Compound	System	Method	Remark	Result
wet-etch reaction in which aqueous F⁻ breaks the Si-Si bond of silicon modeled as a Si(SiH3)F2-SiH3 cluster	no additional explicit waters, 1 M etchant, associative pathway	ωB97M-V/SMD//B3LYP-D4	this method missed its lab check; no saddle was found, so a constrained structure stands in for it; with so few waters the separated reactants lie too high, so the etchant seems too reactive	electronic energy of the first transition state (Si-F bond formation) relative to the separated reactants -6.9 kJ/mol; electronic energy of transition state 2, where the silicon–silicon bond breaks, relative to infinitely separated reactants -46.8 kJ/mol
H3O⁺-assisted cleavage of the Sn–O bond by HF in water for the Sn(OH)F2-OSn(OH)3 cluster model of SnO2	with 3 extra waters treated explicitly, 1 mol L⁻¹ preassembled etchant, metal first coordinates the incoming group	ωB97M-V/SMD//B3LYP-D4	this method missed its lab check; the vibrations don't confirm a saddle; includes the metal's uptake of water; the metal may hold too few waters; forms with a further bridge, which can be much lower, were left out	relative electronic energy of TS1 (Sn–F formation and H transfer, separated reactants set to zero) -192.0 kJ/mol
Si-N cleavage reaction in the SiN_x wet etch by aqueous H3PO4 (model cluster Si(OH)3-NH2)	6 additional explicit water molecules, 1 M etchant, associative mechanism	ωB97M-V/SMD//B3LYP-D4	this method missed its lab check; the vibrations don't confirm a saddle	electronic energy of the first transition state (Si-O bond formation) relative to the separated reactants -80.8 kJ/mol
the aqueous oxidation of the Ge-Ge bond of Ge(OH)F2-GeH3 (a cluster model of germanium) by peracetic acid	3 further explicit waters, etchant at 1 mol/L, multistep oxidation	ωB97M-V/SMD//B3LYP-D4	this method missed its lab check; no saddle was found, so a constrained structure stands in for it	electronic energy of the first transition state relative to the separated reactants (Ge-O forms and Ge-Ge breaks) -15.0 kJ/mol